Simulation summary

compound  space group  case  method  remark  energy of formation [eV]
monoclinic Ga$_3$In$_5$As$_3$Sb$_5$  Cm, no. 8  neutral missing As atom (site 3 of 3), supercell size: 32 atoms, reference: pure elements  r²SCAN-L  doubtful: it includes the strain energy of another functional's geometry  2.20
Li5Tl2  R-3m  neutral Li vacancy (site 2 of 3), 28-atom cell, Li-rich  PBEsol  -  0.99
SrRuCoAs2  I-4m2  neutral Ru-on-Co antisite, 25-atom cell, from the pure elements  HSE06  doubtful: it includes the strain energy of another functional's geometry  -0.98
Sn2S3Te  P3m1  neutral S vacancy (site 5 of 6), 48-atom cell, from the pure elements  r²SCAN+D3(BJ)  -  2.03
σ-nickel(II) pyrophosphate  -  neutral missing P atom, supercell size: 44 atoms, reference: pure elements  r2SCAN  not the ground state  13.45
rhombohedral GaPtRh$_2$Sc$_4$  R$\bar{3}$m, no. 166  neutral missing Sc atom (14-fold site), supercell size: 32 atoms, reference: pure elements  HSE06  doubtful: it includes the strain energy of another functional's geometry  1.73
PtPdSi  Cm  neutral Pd vacancy (11-fold site), 27-atom cell, from the pure elements  SevenNet-0 (machine-learned potential)  doubtful: it relaxed to a cell whose proportions differ from the given one's by over 8%  0.87
trigonal ZrHf$_5$C$_3$N$_3$  P3m1, no. 156  neutral H interstitial defect, supercell size: 36 atoms, reference: pure elements  HSE06  doubtful: it includes the strain energy of another functional's geometry  1.31
hexagonal Rh$_6$ZrGe$_4$  P$\bar{6}$m2, no. 187  neutral Rh-on-Ge antisite (9-fold site), supercell size: 33 atoms, reference: pure elements  HSE06  doubtful: it includes the strain energy of another functional's geometry  4.72
cubic GaNiTa  F$\bar{4}$3m, no. 216  neutral Ta-on-Ga antisite, supercell size: 24 atoms, reference: pure elements  PBEsol  -  3.89
trigonal Al$_3$Rh$_2$Ni  P$\bar{3}$m1, no. 164  neutral Ni-on-Rh antisite, supercell size: 36 atoms, reference: pure elements  r2SCAN  -  0.86
trigonal Zn$_5$MgSeTe$_5$  P3m1, no. 156  neutral Zn interstitial, supercell size: 36 atoms, reference: pure elements  PBEsol  -  1.72
Ca2AgO6I  R3  neutral Ca vacancy (site 2 of 2), 30-atom cell, from the pure elements  PET-OMat-S (machine-learned potential)  -  8.32
hexagonal Ga$_5$InSr$_5$  P$\bar{6}$m2, no. 187  neutral Sr interstitial, supercell size: 33 atoms, reference: pure elements  mBEEF  doubtful: it includes the strain energy of another functional's geometry  3.01
orthorhombic IrRuO$_4$  Cmmm, no. 65  neutral C interstitial defect, supercell size: 24 atoms, reference: pure elements  PBEsol  -  3.80
rhombohedral Zn$_6$Ti  R$\bar{3}$m, no. 166  neutral Ti-on-Zn antisite (next to 3 Ti and 8 Zn), supercell size: 28 atoms, chemical potential limit: Zn-rich  LDA  doubtful: it includes the strain energy of another functional's geometry  1.17